Simulation summary

VTaC2 (R-3m), Nb substituting for Ta, 1 in 7 / DFT-PBE / substitution energy: 0.1 eV